Calculated properties

compound, symmetry, functional, result
TlHg4F5, P4/nmm, HSE06 hybrid DFT, computed smallest valence-to-conduction band separation at the same k-point 3.41 eV
Cs2Ra2Pt3, I213, r2SCAN meta-GGA, D_calc 8.75 g cm⁻³; decomposition energy (negative if stable) 192 meV atom⁻¹; cohesive energy of the solid 3.40 eV atom⁻¹
CdReF6, R-3, r2SCAN meta-GGA, D_calc 5.88 g cm⁻³; cohesive energy of the solid 4.12 eV atom⁻¹
Gd2MgPd2, P4/mbm, r2SCAN meta-GGA, D_calc 8.07 g cm⁻³; decomposition energy (negative if stable) 3 meV atom⁻¹; cohesive energy of the solid 4.31 eV atom⁻¹; density of states at the Fermi level 0.67 per eV per atom